Calculated properties

## orthorhombic Mo3 Pd13 (Amm2, orthorhombic), neutral antisite Pd on the Mo sublattice (PdMo) (next to 1 Mo and 11 Pd), 32-atom cell, Mo-rich
DFT-HSE06 results
remark: doubtful: it includes the strain energy of another functional's geometry
energy of formation: -0.1 eV

## Heusler TiCu₂In (Fm3̄m, cubic), neutral In vacancy defect (VIn), 32-atom cell, from the pure elements
DFT-PBEsol results
energy of formation: 2.0 eV

## (001)-oriented orthorhombic Ir1 Sc1 Y1 surface (Pnma, orthorhombic), 4.3 Å film
HSEsol results
remark: doubtful: it includes the strain energy of another functional's geometry
specific surface energy: 1.0 J/m2

## wurtzite BeO
DFT-PBEsol results
E_onset (α = 10 μm⁻¹): 7.703 eV
R at 589 nm: 7.782 %
RI at 589 nm: 1.774
extinction coefficient at 589 nm: 0.000
RI at 193 nm: 1.966
extinction coefficient at 193 nm: 0.000
measured: refractive index 1.719 (bromellite (wurtzite type), at 589 nm)

## (001)-oriented monoclinic Nb8 Ta3 surface (C2/m, monoclinic), 6.2 Å film
r2SCAN+SOC results
density of states within about 0.2 eV of the Fermi energy: 1.045 states/eV per atom

## α-Sn (Fd-3m), Li substituting for Sn, 1 in 32
r2SCAN+rVV10 results
density of states within about 0.4 eV of the Fermi energy: 0.266 states/eV per atom

## rhombohedral Ga2 In1 La4 (R3̄m, rhombohedral), Mg atom occupying an In lattice site (MgIn), 1 in 4
r2SCAN+SOC results
substitution energy E_sub: 0.7 eV

## tetragonal As1 Ba1 Nb1 (P4/nmm, tetragonal)
r2SCAN+D3(BJ) results
density of states within about 0.4 eV of the Fermi energy: 0.410 states/eV per atom

## Ba2GeAs2 (P21/c)
mBEEF results
E_onset (α = 10 μm⁻¹): 1.491 eV
R at 589 nm: 35.73 %
RI at 589 nm: 3.526
extinction coefficient at 589 nm: 1.207
RI at 193 nm: 1.385
extinction coefficient at 193 nm: 2.010

## wolframite-type ScTaO₄ (P2/c, monoclinic), Se atom occupying a Ta lattice site (SeTa), 1 in 4
WC results
M_tot per cell: 1 Bohr magnetons
maximum local spin moment: 0.186 Bohr magnetons

## In4S2Se3Te, neutral Se vacancy (site 2 of 3) in a sheet, 20-atom cell
HISS+SOC results
remark: doubtful
electron affinity: 5.4 eV

## L12 Ni₃Fe, Ge atom occupying a Fe lattice site (GeFe), 1 in 8
MACE-MPA-0 (machine-learned potential) results
substitution energy E_sub: -0.5 eV

## tetragonal Cu4 Sc3 Y1 (P4/mmm, tetragonal), Nb atom occupying a Sc lattice site (NbSc) (site 3 of 3), 1 in 12
r2SCAN+SOC results
remark: doubtful: the average over energy may be far from the value at the Fermi level itself, and can even change the other way
density of states within about 0.4 eV of the Fermi energy: 0.717 states/eV per atom

## (100)-oriented tetragonal Co2 Hf2 In1 surface (P4/mbm, tetragonal), 3.5 Å film
DFT-r2SCAN results
work function φ: 3.4 eV

## Ir2Rh (I41/amd), (001) surface, 5.7 Å film
DFT-r2SCAN results
specific surface energy: 2.9 J/m2

## trigonal Be1 Mg1 Te3 Zn1 (P3m1, trigonal)
DFT (LDA) results
average high-frequency dielectric constant: 7.328
static refractive index n(0) averaged over directions: 2.707